Computed values

Q: What does RPBE on rescaled r²SCAN geometries give for interstitial N in Mo3Si [Pm-3n] (most stable site, N next to 1 Si and 2 Mo, N taken from NH3 with release of H2) (remark: not checked against measurements)?
A: The energy of solution ΔE_sol (ZPE not included) is 3.42 eV and the E_sol incl. r2SCAN ZPE is 3.03 eV.

Task: estimate the optB86b-vdW on r²SCAN geometries result for Zn on a lattice site in hexagonal Os [P6_3/mmc, #194] (remark: not checked against measurements).
Answer: dissolution energy of Zn, referenced to bulk Zn 1.18 eV

Task: estimate the PBE0-D3(BJ) on r²SCAN+rVV10 geometries result for one H2 molecule in Zr2Al2O7 in non-crystalline form (site of lowest insertion energy in one supercell, nearest atom of the unperturbed glass 1.21 Å from its center, tightest contact H–Al 2.09 Å) (remark: not checked against measurements; a learned potential made the glass; bonds of the glass change; for the intact gas, which may also react with the glass).
Answer: solution energy (relative to the free gas, negative if bound) 0.43 eV

Task: estimate the PBEsol on r²SCAN geometries result for interstitial Sn in cubic ZrC [Fm-3m, #225] (remark: not checked against measurements; it pushes an atom of C off its site).
Answer: dissolution energy of Sn, referenced to bulk Sn 8.14 eV

Q: What does r2SCAN give for an extra Ge atom in organosilicate glass (SiCOH) with one methyl group to three Si (charge 0, mean over cells' lowest sites) (remark: not checked against measurements; the glass is a bond-switching model)?
A: The E_sol (ref. bulk Ge) is 2.07 eV and the incorporation energy relative to an isolated Ge atom is -1.80 eV.

Task: estimate the RPBE on rescaled r²SCAN geometries result for one He atom captured by the Si monovacancy in hexagonal VSi2 [P6_222, #180] (He in a Si vacancy surrounded by 7 Si and 5 V, vacancy creation included, He supplied as gas, removed Si to pure Si) (remark: not checked against measurements).
Answer: energy of solution ΔE_sol (ZPE not included) 4.15 eV and E_sol incl. r2SCAN ZPE 4.23 eV

Task: estimate the PBEsol on rescaled r²SCAN geometries result for Br trapped at a vacancy of Al in Al3Sc [Pm-3m] (Br next to 4 Sc and 8 Al, including the vacancy's formation, Br taken from Br2 gas, removed Al referred to the pure element) (remark: not checked against measurements).
Answer: energy of solution ΔE_sol (ZPE not included) 1.67 eV and E_sol incl. r2SCAN ZPE 1.68 eV

Q: What does PBEsol on r²SCAN geometries give for a Si-for-C substitution in hexagonal Ta2AlC [P6_3/mmc, #194] (remark: not checked against measurements)?
A: The solution energy of Si relative to bulk Si and diamond is 3.92 eV.

Task: estimate the PBEsol on r²SCAN geometries result for an extra Y atom in amorphous SiOCN with 11% H (charge +1, Fermi level at mid-gap, mean over cells' lowest sites) (remark: not checked against measurements; the glass is a bond-switching model).
Answer: E_sol (ref. bulk Y) -1.28 eV and incorporation energy relative to an isolated Y atom -5.89 eV

Task: estimate the r2SCAN result for interstitial C in orthorhombic TiSi2 [Cmcm, #63] (ground-state configuration, C adjacent to 3 Si and 2 Ti, for CH4 reacting to give dissolved C and free H2) (remark: not checked against measurements).
Answer: energy of solution ΔE_sol (ZPE not included) 3.78 eV and solution energy E_sol including zero-point energy 3.23 eV

Q: What does RPBE on r²SCAN geometries give for a single interstitial Be atom in a-Ni55W45 (seeded in the largest open-volume sites and relaxed, site-averaged) (remark: not checked against measurements; a learned potential made the glass)?
A: The E_sol (ref. bulk Be) is -0.45 eV and the insertion energy at the transition state of the easiest hop, with respect to bulk Be is 0.68 eV.

Q: What does r2SCAN give for an Os-for-C substitution in hexagonal V2AlC [P6_3/mmc, #194] (remark: not checked against measurements)?
A: The solution energy of Os relative to bulk Os and diamond is 6.36 eV.

Task: estimate the RPBE on r²SCAN geometries result for a Sb-for-Cu substitution in tetragonal CuAl2 [I4/mcm, #140] (chemical potentials bounded by the elemental phases or spontaneous vacancy formation, competing compounds not considered) (remark: not checked against measurements).
Answer: heat of solution of bulk antimony at the Cu-rich limit 2.09 eV and heat of solution of bulk antimony at the Al-rich limit 1.63 eV

Q: What does r2SCAN give for one N atom captured by the C monovacancy in orthorhombic Mo2C [Pbcn, #60] (N neighboring 6 Mo, incl. C vacancy formation, μ_N from NH3 with H2 as product, μ_C from pure C) (remark: not checked against measurements)?
A: The energy of solution ΔE_sol (ZPE not included) is 0.59 eV and the solution energy E_sol including zero-point energy is 0.16 eV.

Q: What does RPBE on rescaled r²SCAN geometries give for one B atom captured by the P monovacancy in hexagonal MoP [P-6m2, #187] (B neighboring 6 Mo, incl. P vacancy formation, μ_B from B2H6 with H2 as product, μ_P from pure P) (remark: not checked against measurements)?
A: The energy of solution ΔE_sol (ZPE not included) is 1.17 eV and the E_sol incl. r2SCAN ZPE is 0.82 eV.

Task: estimate the optB86b-vdW on r²SCAN geometries result for interstitial Pd in RhSi [Pnma] (remark: not checked against measurements; it pushes an atom of Rh off its site).
Answer: dissolution energy of Pd, referenced to bulk Pd 2.63 eV

Q: What does optB86b-vdW on r²SCAN geometries give for a Sc-for-Ti substitution in cubic TiN [Fm-3m, #225] (remark: not checked against measurements)?
A: The heat of solution of scandium (references: bulk Sc and bulk Ti) is -0.32 eV.

Task: estimate the PBEsol on r²SCAN geometries result for a Sc-for-Ta substitution in trigonal Ta2N [P-31m, #162] (chemical potentials bounded by the elemental phases or spontaneous vacancy formation, competing compounds not considered) (remark: not checked against measurements).
Answer: heat of solution of bulk scandium at the Ta-rich limit -0.81 eV and heat of solution of bulk scandium at the N-rich limit -2.40 eV

Q: What does r2SCAN give for interstitial Cl in hexagonal TiB2 [P6/mmm, #191] (ground-state configuration, Cl adjacent to 1 B and 3 Ti, for HCl reacting to give dissolved Cl and free H2) (remark: not checked against measurements)?
A: The energy of solution ΔE_sol (ZPE not included) is 13.02 eV and the solution energy E_sol including zero-point energy is 13.06 eV.

Task: estimate the r2SCAN result for interstitial V in NbB2 [P6/mmm] (remark: not checked against measurements; the ideal crystal is unstable in this method; it pushes an atom of B off its site).
Answer: dissolution energy of V, referenced to bulk V 7.96 eV

Q: What does r2SCAN give for a Nb-for-Mo substitution in orthorhombic MoN [Pnma, #62] (chemical potentials bounded by the elemental phases or spontaneous vacancy formation, competing compounds not considered) (remark: not checked against measurements; the perfect host can distort, which makes this less sure)?
A: The heat of solution of bulk niobium at the Mo-rich limit is -1.25 eV and the heat of solution of bulk niobium at the N-rich limit is -2.27 eV.

Q: What does r2SCAN give for interstitial Ar in cubic HfN [Fm-3m, #225] (lowest-energy site, kick-out configuration with Ar on the N site, Ar coordinated by 4 N and 6 Hf, host N displaced from lattice sites, Ar referenced to Ar gas) (remark: not checked against measurements; the small cell strains the interstitial, raising its energy)?
A: The energy of solution ΔE_sol (ZPE not included) is 13.80 eV and the solution energy E_sol including zero-point energy is 13.86 eV.

Q: What does optB86b-vdW on r²SCAN geometries give for Sb on Ru's site in Ru2Al3 [I4/mmm] (remark: not checked against measurements)?
A: The heat of solution of antimony (references: bulk Sb and bulk Ru) is 3.15 eV.

Task: estimate the r²SCAN+rVV10 on r²SCAN geometries result for a single interstitial Ir atom in a-Y2O3 (net charge 0, mean of per-cell minimum-energy sites) (remark: not checked against measurements; a learned potential made the glass).
Answer: E_sol (ref. bulk Ir) 2.61 eV and incorporation energy relative to an isolated Ir atom -4.97 eV

Q: What does optB86b-vdW on r²SCAN geometries give for a Fe-for-Ni substitution in cubic Ni3Si [Pm-3m, #221] (chemical potentials bounded by the elemental phases or spontaneous vacancy formation, competing compounds not considered) (remark: not checked against measurements)?
A: The heat of solution of bulk iron at the Ni-rich limit is 0.58 eV and the heat of solution of bulk iron at the Si-rich limit is -0.02 eV.

Task: estimate the optB86b-vdW on r²SCAN geometries result for K on Al's site in OsAl [Pm-3m] (remark: not checked against measurements).
Answer: heat of solution of potassium (references: bulk K and bulk Al) 8.00 eV

Q: What does r2SCAN give for a K-for-Si substitution in cubic NiSi2 [Fm-3m, #225] (remark: not checked against measurements)?
A: The heat of solution of potassium (references: bulk K and bulk Si) is 4.43 eV.

Task: estimate the PBEsol on r²SCAN geometries result for interstitial Mn in tetragonal Ta [P4_2/mnm, #136] (remark: not checked against measurements).
Answer: dissolution energy of Mn, referenced to bulk Mn 1.58 eV

Task: estimate the r2SCAN result for a single interstitial Mo atom in a-GeS2 (charge state +4, EF at midgap, averaged over the lowest-energy site of each cell) (remark: not checked against measurements; a learned potential made the glass; the guest binds to a flaw of the glass in some cells).
Answer: E_sol (ref. bulk Mo) 4.04 eV and incorporation energy relative to an isolated Mo atom -1.58 eV

Q: What does PBEsol on r²SCAN geometries give for one excess Ir atom in organosilicate low-k dielectric (SiCOH) with 1/4 of bridges as CH2 (charge state -1, EF at midgap, averaged over the lowest-energy site of each cell) (remark: not checked against measurements; the glass is a bond-switching model)?
A: The E_sol (ref. bulk Ir) is 4.25 eV and the incorporation energy relative to an isolated Ir atom is -4.12 eV.

Task: estimate the PBEsol on r²SCAN geometries result for a Pt-for-Al substitution in cubic ScAl [Pm-3m, #221] (chemical potentials bounded by the elemental phases or spontaneous vacancy formation, competing compounds not considered) (remark: not checked against measurements).
Answer: heat of solution of bulk platinum at the Sc-rich limit -2.16 eV and heat of solution of bulk platinum at the Al-rich limit -1.23 eV

Q: What does RPBE on r²SCAN geometries give for a Mo-for-Si substitution in orthorhombic IrSi [Pnma, #62] (remark: not checked against measurements)?
A: The heat of solution of molybdenum (references: bulk Mo and bulk Si) is 2.31 eV.